Calculated properties

MACE-MPA-0 (machine-learned potential) gives Ta$_2$Nb$_3$Pt (Cmmm, orthorhombic) a Debye temperature Θ$_D$ from the average sound velocity of 267.4 K.
SevenNet-0 (machine-learned potential) predicts that W$_5$Al (C2/m, monoclinic) has a Debye temperature Θ$_D$ from the average sound velocity of 206.2 K.
DFT (PBEsol) predicts that Cd4HgO5 (C2/m) has a Debye temperature Θ$_D$ from the average sound velocity of 274.8 K.
DFT (PBEsol) predicts that BaSrTiSnO$_6$ (F$\bar{4}$3m, cubic) has a Debye temperature Θ$_D$ from the average sound velocity of 566.8 K.